Computed values

1. Ag1 Y3 Zn2 (P4/mmm): r2SCAN meta-GGA lattice parameter a 3.581 angstrom, unit cell dimension c 10.76 angstrom, density 6.081 g/cm³, mean NN distance 3.092 angstrom, min. internuclear distance 3.072 angstrom
2. Pb5 Se2 Te3 (Immm): r2SCAN meta-GGA lattice parameter a 4.509 angstrom, b-axis lattice constant 6.424 angstrom, unit cell dimension c 22.59 angstrom
3. Rb3Na2AuSb2 (R-3m), Sn substituting for Sb, 1 in 8: r2SCAN meta-GGA lattice parameter a 5.813 angstrom, unit cell dimension c 28.38 angstrom, d_avg (doped site to nearest atom) 2.666 angstrom, volumetric strain based on volume per atom 0.671 %
4. As1 Ba1 Ge1 (P-6m2): r2SCAN meta-GGA lattice parameter a 4.616 angstrom, unit cell dimension c 4.744 angstrom, density 5.404 g/cm³, mean NN distance 2.966 angstrom, min. internuclear distance 2.665 angstrom
5. wadsleyite (Mg2SiO4) (Imma), B_Si defect, 1-in-4 replacement: HSE06 hybrid DFT lattice parameter a 5.635 angstrom, b-axis lattice constant 11.47 angstrom, unit cell dimension c 8.196 angstrom, average of the 4 shortest interatomic distances from the doping site 1.507 angstrom, volumetric strain based on volume per atom -1.548 %
6. Ge3 Zr5 (P6_3/mcm), Hf_Zr defect (15-fold site), 1-in-20 replacement: r2SCAN meta-GGA lattice parameter a 8.075 angstrom, unit cell dimension c 5.615 angstrom, average of the 15 shortest interatomic distances from the doping site 3.254 angstrom, volumetric strain based on volume per atom -0.224 %
7. ScZr4In (Cmmm): r2SCAN meta-GGA lattice parameter a 4.454 angstrom, b-axis lattice constant 14.40 angstrom, unit cell dimension c 4.303 angstrom, density 6.312 g/cm³, mean NN distance 3.097 angstrom, min. internuclear distance 3.097 angstrom
8. Pd8SbTe2, (100) film, about 7 Å thick (on the ordered crystal's own axes): DFT (PBEsol) lattice parameter a 4.102 angstrom, b-axis lattice constant 6.255 angstrom, mean NN distance 2.682 angstrom, distance between the outermost atomic planes 5.742 angstrom
9. Ti2GaC MAX phase (P63/mmc), Mo substituting for Ti, 1 in 16: r2SCAN meta-GGA lattice parameter a 3.067 angstrom, unit cell dimension c 13.30 angstrom, average of the 3 shortest interatomic distances from the doping site 2.101 angstrom, volumetric strain based on volume per atom -0.498 %
10. Au1 La5 Sn2 (Pbam), Sb_Sn defect, 1-in-8 replacement: r2SCAN meta-GGA lattice parameter a 8.385 angstrom, b-axis lattice constant 12.99 angstrom, unit cell dimension c 4.870 angstrom, average of the 9 shortest interatomic distances from the doping site 3.462 angstrom, volumetric strain based on volume per atom -0.180 %
11. Ag2 Au1 Sn1 (P4/mmm), Cd_Sn defect, 1-in-8 replacement: r2SCAN meta-GGA lattice parameter a 4.144 angstrom, unit cell dimension c 4.368 angstrom, average of the 12 shortest interatomic distances from the doping site 2.963 angstrom, volumetric strain based on volume per atom -0.741 %
12. Cs2 H6 Mn1 Na1 (P-3m1): r2SCAN meta-GGA lattice parameter a 6.274 angstrom, unit cell dimension c 5.558 angstrom